Simulation summary

At the r2SCAN+rVV10 level, a short-circuited SrRuO₃/PbTiO₃/SrRuO₃ (001) capacitor with a tetragonal P4mm film and SrO-terminated electrodes (17 cation planes thick, ending in TiO2, cubic perovskite SrRuO3 strained to fit the film, abrupt single-domain model, with Zr in place of all the outermost cations at its top interface) (remark: not checked against measurements; carriers spilled into the film in r2SCAN+rVV10, so barriers and fields reflect a pinned band edge, not the interface) shows a first-order estimate of the voltage applied to the top electrode for equal stability of both polarities of -0.33 V.
At the optB88-vdW//rev-vdW-DF2 level, the reaction TaBr* + H* → Ta* + HBr* on Al-terminated Al₃Ta(110) (remark: this method puts whole depositions too far uphill) shows a ΔrE for separately adsorbed species of 2.13 eV.